First-principles data

| Compound | Symmetry | System | Theory | Remark | Result |
|---|---|---|---|---|---|
| Hf7Mo | P4/mmm | - | r²SCAN+SOC | - | calculated band gap 0.00 eV |
| Zn2PN3 | Cmc21 | +1.2% uniaxial strain along [100] | DFT (PBEsol) | - | volume 10.5 Å³ per atom |
| CsEuTe2 | P6_3/mmc | +2.4% axial strain in the [0001] direction | DFT (r2SCAN) | - | density of states within about 0.2 eV of the Fermi level 0.859 states/eV per atom; spin polarisation near the Fermi level 74.79 %; largest spin moment on one atom 6.286 μB; energy relative to the unstrained cell 2.168 meV/atom; uniaxial stress, positive in tension 0.647 GPa |
| NiPd4Se | C2/m | - | MACE-MPA-0 (machine-learned potential) | - | energy of formation -0.04 eV per atom |
| TiNbGe2Si2 | C2 | -1.6% uniaxial strain along [010] | DFT (PBEsol) | - | density of states within about 0.2 eV of the Fermi level 0.276 states/eV per atom; energy relative to the unstrained cell 3.754 meV/atom; uniaxial stress, positive in tension -4.861 GPa |
| CuVF6 | R-3 | - | DFT-LDA | doubtful | mean electron mass 1.39 electron masses |
| Ba2PtNi3 | R-3m | - | MACE-MPA-0 (machine-learned potential) | without LO-TO splitting | top optical phonon 143 cm⁻¹ |
| CdGaSbTe | R3m | - | hybrid DFT (HSE06) | - | calculated band gap 0.60 eV |